First-principles data

When a 2D form of Bi is calculated with PBEsol (remark: doubtful: the k-points may have missed a band edge, or a crossing of bands), the calculated band gap is 0.34 eV.
We ran PBE0 on rhombohedral Ge2BiSbSe5 (space group R3m) (remark: doubtful: the step to a band edge, which was taken from another method's bands, may not hold here) and found that its calculated smallest direct gap is 0.698 eV.
We ran LDA on monoclinic CuP2 (copper phosphide) (space group P2_1/c) (biaxially strained by +1% in the (010) plane) and found that its calculated smallest direct gap is 0.831 eV.
When trigonal Ta3HfC2As2 (space group P3m1) is calculated with MACE-MPA-0 (machine-learned potential), the shear modulus (Hill average) is 85.14 GPa, the Young's modulus (Hill average) is 227.0 GPa, the elastic constant C11 is 339.1 GPa, the elastic constant C12 is 163.4 GPa, the elastic constant C13 is 178.5 GPa and the elastic constant C33 is 321.7 GPa.
When hexagonal SbB2As3 (space group P-6m2) is calculated with r2SCAN+D3(BJ), the density of states within about 0.4 eV of the Fermi level is 0.161 states/eV per atom.
When tetragonal PbGeSSe (space group P4/mmm) is calculated with SevenNet-l3i5 (machine-learned potential), the elastic constant C44 is 17.72 GPa, the Poisson's ratio (Hill average) is 0.271, the longitudinal speed of sound in a polycrystal is 3.893 km/s, the transverse speed of sound in a polycrystal is 2.182 km/s and the elastic Debye temperature is 245.8 K.
When Ge11C (space group P3m1) (-0.8% biaxial strain in the (0001) plane) is calculated with r2SCAN, the calculated band gap is 0.00 eV.
When orthorhombic ScSn2BiO6 (scandium tin bismuth oxide) (space group Imm2) (under an applied pressure of 6 GPa) is calculated with PBE, the volume is 14.3 Å³/atom.